We ran r2SCAN+rVV10 on the etch step (*Si)SiF3 → *SiF + SiF2(g) (SiF2 leaving; once the site has reacted with 2 HF) on Si(100)-(2×1), with one H on each dimer atom (1.18 nm² cell) and found that its new Si–F bond length in the product is 1.62 angstrom.
We ran r2SCAN+rVV10 on the etch step (*O)3Si(OH) + HF(g) + H2O(g) → (*O)3SiF + H2O(g) + H2O(g) (HF replacing OH, with H2O as the proton's relay) on non-crystalline SiO2 with free OH at an areal density of 1.4 nm⁻² (Si center with Si-O distances of 1.62, 1.64, 1.64 and 1.66 Å before reaction, 1.62 Å bond cleaved, 1.45 nm² simulation cell) (remark: one patch of a glass that a learned potential made; one site of one small amorphous model; other bonds change too; the surface is metastable, as it has a lower form) and found that its new Si-F bond length in the product is 1.58 angstrom.
We ran r2SCAN+rVV10 on the etch step (*N)2(*NH)SiF + HF(g) + HF(g) → (*N)(*NH)SiF2 + *NH + HF(g) (HF breaking the Si-N back bond (to *N), with a second HF as the proton's relay) on OH/NH-terminated β-Si3N4(0001) (6.0 OH/nm², 6.0 NH/nm²) (simulation box with 1.50 nm² in-plane area) (remark: the surface is metastable, as it has a lower form) and found that its new Si-F bond length in the product is 1.60 angstrom and its new N-H bond length in the product is 1.02 angstrom.